At the r²SCAN level, Ca3IrO6 (R-3) shows an E(lowest collinear) − E(spin spiral) of 0.0 meV per magnetic atom, a fractional lowering of the spin-twist energy by competing exchange of 65 %, a spin-spiral turn angle between the closest neighbors that turn, measured from collinear alignment of 0.00 degrees and a spin-spiral twist rate q of 0 ° per nm.

At the r2SCAN+U level, Ca4Ni3CoSi8O24 (P2) shows an E(lowest collinear) − E(spin spiral) of 0.0 meV per magnetic atom, a fractional lowering of the spin-twist energy by competing exchange of 0.00 %, a spin-spiral turn angle between the closest neighbors that turn, measured from collinear alignment of 0.00 degrees and a spin-spiral twist rate q of 0 ° per nm.

At the r2SCAN+U level, FeMoF6 (P2/c) shows an E(lowest collinear) − E(spin spiral) of 0.0 meV per magnetic atom, a fractional lowering of the spin-twist energy by competing exchange of 20 %, a spin-spiral turn angle between the closest neighbors that turn, measured from collinear alignment of 0.00 degrees and a spin-spiral twist rate q of 0 ° per nm.

At the r2SCAN+U level, Sr3MnAsF5 (R-3m) shows an E(lowest collinear) − E(spin spiral) of 7.8 meV per magnetic atom, a spin-spiral wavelength λ of 13 Å, a spin-spiral turn angle between the closest neighbors that turn, measured from collinear alignment of 61 degrees and a spin-spiral twist rate q of 283 ° per nm.

According to r2SCAN+U, Sr3V5O12 (Ia-3d) has an E(lowest collinear) − E(spin spiral) of 0.0 meV per magnetic atom, a fractional lowering of the spin-twist energy by competing exchange of 15 %, a spin-spiral turn angle between the closest neighbors that turn, measured from collinear alignment of 0.00 degrees and a spin-spiral twist rate q of 0 ° per nm.

At the r²SCAN level, MnAl3 (I4/mmm) shows an E(lowest collinear) − E(spin spiral) of 0.0 meV per magnetic atom, a spin-spiral twist rate q of 0 ° per nm, a spin-spiral turn angle between the closest neighbors that turn, measured from collinear alignment of 0.00 degrees and a fractional lowering of the spin-twist energy by competing exchange of 60 %.

According to r²SCAN, ScFeSi (Pnma) has an E(lowest collinear) − E(spin spiral) of 0.0 meV per magnetic atom, a spin-spiral twist rate q of 0 ° per nm, a spin-spiral turn angle between the closest neighbors that turn, measured from collinear alignment of 0.00 degrees and a fractional lowering of the spin-twist energy by competing exchange of 15 %.

According to r2SCAN+U, CaMg7V6O14 (R-3) has an E(lowest collinear) − E(spin spiral) of 5.4 meV per magnetic atom, a spin-spiral twist rate q of 315 ° per nm, a spin-spiral wavelength λ of 11 Å and a spin-spiral turn angle between the closest neighbors that turn, measured from collinear alignment of 79 degrees.

According to r2SCAN+U, Mg2Zn2NiO5 (R-3m) has an E(lowest collinear) − E(spin spiral) of 1.1 meV per magnetic atom, a spin-spiral twist rate q of 257 ° per nm, a spin-spiral wavelength λ of 14 Å and a spin-spiral turn angle between the closest neighbors that turn, measured from collinear alignment of 77 degrees.

According to r2SCAN+U, Mg2MnVO4 (P2/m) has an E(lowest collinear) − E(spin spiral) of 6.0 meV per magnetic atom, a spin-spiral twist rate q of 457 ° per nm, a spin-spiral wavelength λ of 8 Å and a spin-spiral turn angle between the closest neighbors that turn, measured from collinear alignment of 69 degrees.

According to r2SCAN+U, Na2FeAlMo2O10 (P3m1) has an E(lowest collinear) − E(spin spiral) of 16.2 meV per magnetic atom, a spin-spiral wavelength λ of 10 Å, a spin-spiral turn angle between the closest neighbors that turn, measured from collinear alignment of 60 degrees and a spin-spiral twist rate q of 367 ° per nm.

According to r²SCAN, MnFeAl (I4mm) has an E(lowest collinear) − E(spin spiral) of 4.0 meV per magnetic atom, a spin-spiral twist rate q of 176 ° per nm, a spin-spiral wavelength λ of 20 Å and a spin-spiral turn angle between the closest neighbors that turn, measured from collinear alignment of 37 degrees.

At the r²SCAN level, Mn2CoGe2 (Pnma) shows an E(lowest collinear) − E(spin spiral) of 0.0 meV per magnetic atom, a spin-spiral twist rate q of 0 ° per nm and a spin-spiral turn angle between the closest neighbors that turn, measured from collinear alignment of 0.00 degrees.

At the r2SCAN+U level, iron(III) oxychloride (FeOCl) (Pca2_1) shows an E(lowest collinear) − E(spin spiral) of 7.9 meV per magnetic atom, a spin-spiral twist rate q of 152 ° per nm, a spin-spiral wavelength λ of 24 Å and a spin-spiral turn angle between the closest neighbors that turn, measured from collinear alignment of 85 degrees.

According to r2SCAN+U, Ni2SiO4 (Pnma) has an E(lowest collinear) − E(spin spiral) of 0.0 meV per magnetic atom, a spin-spiral turn angle between the closest neighbors that turn, measured from collinear alignment of 0.00 degrees and a spin-spiral twist rate q of 0 ° per nm.

At the r²SCAN level, Ba3Ir2O9 (R-3c) shows an E(lowest collinear) − E(spin spiral) of 0.0 meV per magnetic atom, a spin-spiral turn angle between the closest neighbors that turn, measured from collinear alignment of 0.00 degrees and a spin-spiral twist rate q of 0 ° per nm.